DFT results

* Bi2ZnZrO6 (space group R3): DFT-r2SCAN magnetic moment 0.0 μ_B/atom